WC predicts that the (10-11) surface of La2CuAl6Si4 in R-3m (3.6 Å film) has a work function of 3.92 eV. r²SCAN predicts that the (1 0 0) face of intermetallic AgCuAu₂Sn₂ in Immm (slab thickness = 4.0 Å) (remark: doubtful) has a work function of 4.13 eV. r²SCAN gives the (101̄0) face of tungsten iron silicide (W₂Fe₃Si) in P6₃/mmc (slab thickness = 4.1 Å) (remark: doubtful) a work function of 4.64 eV. r²SCAN predicts that the (1 0 1) face of intermetallic V₂Pt₃Zn in P4/mmm (slab thickness = 10.6 Å) (remark: doubtful) has a work function of 4.39 eV. HSEsol gives the (101) surface of Hf3Ru2Ir in P4/mmm (9.2 Å film) a work function of 3.47 eV. AM05 predicts that the (112̄0) face of cobalt nickel silicide (Co₂NiSi₃) in P3̄m1 (slab thickness = 7.8 Å) has a work function of 4.70 eV. r²SCAN+rVV10 gives the (110) surface of TiAuAl in I4mm (4.1 Å film) a work function of 4.52 eV. HSEsol predicts that the (100) surface of ScMnRuSi2 in I-4m2 (7.7 Å film) has a work function of 4.39 eV. SG4 gives the (1 0 0) face of tantalum niobium carbide (TaNb₂C₃) in P4/nmm (slab thickness = 7.9 Å) a work function of 3.71 eV. HSE gives the (101̄0) face of intermetallic Ti₅Ru in P6₃/mmc (slab thickness = 9.4 Å) a work function of 3.82 eV. r²SCAN predicts that the (1 1 0) face of intermetallic MgLa₂ in P4/mmm (slab thickness = 7.9 Å) has a work function of 3.09 eV. GGA-PBEsol predicts that the (1 1 0) face of intermetallic TaPd₂Cu in P4/mmm (slab thickness = 10.0 Å) has a work function of 4.59 eV. r²SCAN predicts that a 2D slab of CNb₂Se₂ in P3̄m1 (1-layer slab) has a work function of 5.21 eV. DFT-LDA predicts that the (101̄1) face of intermetallic RuNi₂Cu₂ in R3̄m (slab thickness = 8.8 Å) has a work function of 5.04 eV. optPBE-vdW gives the (1 0 1) face of intermetallic Ir₄Al in I4/m (slab thickness = 9.7 Å) a work function of 5.12 eV. HSE gives the (101̄0) face of hcp Ba (slab thickness = 15.0 Å) a work function of 2.33 eV. As measured, Ba (bcc, Im-3m) has a work function of 2.49 eV (polycrystal).